Computed values

Within DFT-LDA, monoclinic Ba3Hf3AsP5 [Cm] is found to have a density of states within about 0.4 eV of the Fermi level of 0.224 states/eV per atom.
Within SOGGA11, a Ga atom occupying a Hg lattice site in orthorhombic KHgC2N2I [Cmcm] (on 1 of 6 sublattice sites) (remark: doubtful: it includes the strain energy of another functional's geometry) is found to have a substitution energy of 0.55 eV.
orthorhombic Ag5CuSn2 [Fmm2] was studied in HISS, where its density of states within about 0.4 eV of the Fermi level equals 0.228 states/eV per atom.
Within DFT (PBEsol), orthorhombic Rb2PdSSe [Imm2] (remark: doubtful) is found to have a hole mass (harmonic mean over directions) of 1.428 m_e.
tetragonal In2GeSTe2 [I4mm] was studied in HISS, where its calculated band gap equals 0.00 eV.
LaY3AgAu [I4/mmm] was studied in DFT-LDA (remark: doubtful: it includes the strain energy of another functional's geometry), where its energy of mixing from LaY3Ag2 and LaY3Au2 in the P4/mmm structure equals -3.265 meV/atom.
Within TM, a (001) thin film of Y2PtSi (thickness ≈ 7 Å, indices referred to the ordered cell, Lu substituted for the outermost Y) is found to have a density of states within about 0.2 eV of the Fermi level of 0.410 states/eV per atom.
A (001)-oriented surface of orthorhombic KCN [Pmmn] (thickness t = 21.1 Å) was studied in r²SCAN+rVV10, where its electron affinity equals 1.61 eV.